When an ordered monolayer of the thiol C11H22S (R-SH → RS* + ½ H2, R = undec-10-enyl) on clean RuAl(110) surface (coverage 5.32 molecules nm⁻², 2 per surface cell) is calculated with r²SCAN+rVV10 on rev-vdW-DF2 geometries (remark: not checked against measurements; r2SCAN+rVV10's magnetism here may be an artefact), the energy of reaction per attached molecule starting from the unfunctionalised substrate and the gas (negative if downhill) is -2.93 eV and the bare-substrate work function is 4.81 eV.
When a Ga atom (bonded to 4 O; 3.57 Å from the defect) at an O vacancy (charge +2; the missing O was bonded to 3 Ga; nearest metals Ga at 1.8 Å, Ga at 1.9 Å, Ga at 2.6 Å, Ga at 3.2 Å and Ga at 3.3 Å) in amorphous gallium zinc oxide with an atomic Ga:Zn ratio of 5:1 is calculated with HSE06 on r²SCAN geometries (remark: such values missed their lab check; a learned potential made the glass; includes a lasting rearrangement of the glass), the ⁷¹Ga C_Q is 19.1 MHz.
When an O atom (neighbours In at 2.05 Å (which has 4 O), In at 2.16 Å (5 O), In at 2.31 Å (6 O), In at 2.35 Å (6 O); 2.18 Å from the defect) at an O vacancy (charge +2; the missing O was bonded to 3 In and 1 Ga; nearest metals In at 2.4 Å, In at 2.4 Å, Ga at 2.5 Å, In at 2.6 Å and Ga at 3.1 Å) in amorphous indium gallium oxide with an atomic In:Ga ratio of 1:1 (1 eV broadening applied, energy calibrant: measured ZnO peak) is calculated with r²SCAN with a full core hole (remark: not checked against measurements; a learned potential made the glass; includes a lasting rearrangement of the glass), the O K-edge absorption cross section at the 1st of 3 peaks is 1.26 Mb, the peak absorption cross section at the oxygen K edge (2nd peak out of 3) is 0.61 Mb and the peak absorption cross section σ_peak at the oxygen K edge (3rd peak out of 3) is 0.51 Mb.
We ran ωB97M-V//ωB97X-D3(BJ) on the product complex of the gas-phase oxygen transfer IrCl(CO)2 + N2O → IrOCl(CO)2 + N2 (in the singlet electronic state) (remark: not checked against measurements; strong spin-orbit coupling is left out) and found that its relative enthalpy at 298 K (vs. separated reactants) is -72.7 kJ/mol.
When oxygen interstitial close to the amorphous Al₂O₃/amorphous InGaZnO₄ interface (0.9 Å deep in the amorphous Al₂O₃ measured from interface #2, number of bonds: 2 to O for charge +2 e, 3 to Al for charge -2 e) is calculated with HSE (remark: one site in one model), the integrated spin density in charge state -2 is 0.00 μB, the nearest-neighbor distance of the O atom, to Al, charge state -2 is 1.817 Å and the intrinsic atomic orbital charge, O atom, q = -2 is -0.90 e.
When an Er dopant on a Te site in alpha-TeO$_{2}$ is calculated with r²SCAN, the nearest-neighbour distance d_NN of Er (neighbour: O), charge +2 is 2.20 Å, the distance of the Er atom from the lattice site, charge +2 is 0.88 Å, the nearest-neighbour distance d_NN of Er (neighbour: O), charge +1 is 2.18 Å, the distance of the Er atom from the lattice site, charge +1 is 0.63 Å, the nearest-neighbour distance d_NN of Er (neighbour: O), charge -1 is 2.13 Å and the distance of the Er atom from the lattice site, charge -1 is 0.29 Å.
When an As dangling bond (backed by one As, one Ga and one In) with added NH₂ near the interface of Al₂O₃ on As-terminated In₀.₅Ga₀.₅As(001) (0.9 Å below the upper Al₂O₃/As-terminated In₀.₅Ga₀.₅As(001) interface (interface 1), in the In₀.₅Ga₀.₅As) is calculated with HISS (remark: one site in one model; the site was built around H, so may be tight; a lower structure may be missing; the passivant also bonds to other atoms; its depth differs with its charge; not checked against measurements), the ΔE_b (positive if bound) vs. free •NH₂, E_F = (E_VBM + E_CBM)/2 of In₀.₅Ga₀.₅As is 2.76 eV and the E_bind (> 0 for bound) with respect to free NH₂•, E_F at CBM(In₀.₅Ga₀.₅As) is 2.34 eV.
We ran ωB97M-V//ωB97X-D3(BJ) on the homogeneous gas reaction in which InF₃ and SiH(CH₃)₃ swap ligands to yield InHF₂ and SiF(CH₃)₃ (remark: not checked against measurements) and found that its ΔH‡(298 K) relative to separated reactants on the singlet surface is -31.2 kJ/mol.
When amorphous indium gallium oxide with an atomic In:Ga ratio of 2:1 (defect-free) is calculated with r²SCAN with semicore states (remark: such values missed their lab check, which had only other elements; a learned potential made the glass), the ¹¹⁵In NMR quadrupolar coupling C_Q (mean absolute value, averaged over 8 melt-quench models) is 220 MHz, the smallest site-averaged ¹¹⁵In C_Q magnitude among 8 quenched models is 208 MHz, the ¹¹⁵In ⟨abs(C_Q)⟩ (max over 8 quenched cells) is 234 MHz and the sample-to-sample 1σ of the mean ¹¹⁵In quadrupolar coupling strength C_Q, 8 quenched samples is 10 MHz.
We ran r²SCAN+rVV10 on a perovskite BaZrO₃ supercell of 8 formula units with 1 Zr replaced by Al and 1 H added interstitially (Pm-symmetry configuration, lowest in energy of those found, stress σ = 0, pseudocubic directions with c ≥ b ≥ a) (remark: not checked against measurements; functionals disagree on whether it's polar; its symmetry isn't settled; includes local shifts around the defects) and found that its average a-axis polar displacement of zirconium atoms is 0.008 Å, its mean polar displacement Δ_Zr along b is 0.000 Å, its average Zr polar off-centering along c is 0.036 Å and its point-charge polarization with formal ionic charges is 1.8 μC/cm².
We ran r²SCAN+rVV10 on Al-P co-doped m-HfO₂ (P21/c), 9.38 cat% Al and 9.38 cat% P (zero pressure, one Hf₂₆Al₃P₃O₆₄ SQS) and found that its beta angle of the monoclinic unit cell is 101.1 deg and its V per cation is 33.99 Å^3.
When the reaction Ru(CH2CHCHCH2)(PhEt)(g) + 26/3 O3(g) → Ru(s) + 12 CO2(g) + 6 H2(g) + 2 H2O(g) (PhEt: ethylbenzene) is calculated with ωB97M-V with measured sublimation enthalpies (remark: this method missed its lab check), the change in enthalpy on reaction, ΔH, at 298 K is -71.47 eV.